Calculated properties

We ran PBEsol on the (10-10) surface of Ru5Co in #155 (8.0 Å thick film) and found that its density of states within about 0.2 eV of the Fermi level is 1.499 states/eV per atom, its spin polarisation near the Fermi level is -6.28 % and its largest spin moment on one atom is 1.498 μB.
We ran r2SCAN on Ru2PtAl3 in #65 and found that its density of states within about 0.2 eV of the Fermi level is 0.227 states/eV per atom.
When the (010) surface of Mg6Pd5Sn in #71 (10.0 Å thick film) is calculated with HSE06, the density of states within about 0.2 eV of the Fermi level is 0.296 states/eV per atom.
When La2Ni2Ga in #15 is calculated with vdW-DF-C09, the density of states within about 0.2 eV of the Fermi level is 0.718 states/eV per atom.
When the (10-10) surface of Y3Pd2Zn in #164 (12.8 Å thick film) is calculated with r2SCAN+rVV10, the density of states within about 0.2 eV of the Fermi level is 0.629 states/eV per atom.
We ran PBEsol on the (100) surface of iridium monosilicide in #14 (4.2 Å thick film) and found that its density of states within about 0.2 eV of the Fermi level is 0.241 states/eV per atom.
We ran PBEsol on the (11-20) surface of SrMgZn2 in #166 (9.2 Å thick film) and found that its density of states within about 0.2 eV of the Fermi level is 0.591 states/eV per atom.
We ran mBEEF on a (311) film of AuAl2 (about 13 Å thick) and found that its density of states within about 0.2 eV of the Fermi level is 0.426 states/eV per atom.
When the (11-20) surface of Hf2TiNbN4 in #160 (6.2 Å thick film) is calculated with HSE06, the density of states within about 0.2 eV of the Fermi level is 0.268 states/eV per atom.
We ran HSE06 on a (001) film of PtNi2 (about 11 Å thick, with Co for the outermost Ni) (remark: doubtful: the cells may be in different spin or electronic states, so their differences needn't come from the stated change) and found that its density of states within about 0.2 eV of the Fermi level is 0.387 states/eV per atom, its spin polarisation near the Fermi level is -43.90 % and its largest spin moment on one atom is 2.170 μB.
When the (110) surface of Ag3Cu7 in P4/mmm (4.0 Å film) is calculated with HSE12s (remark: doubtful), the density of states within about 0.2 eV of the Fermi level is 0.237 states/eV per atom.
When the (100) surface of BaCo2Ga5 in #71 (6.1 Å thick film) is calculated with r2SCAN, the density of states within about 0.2 eV of the Fermi level is 0.518 states/eV per atom.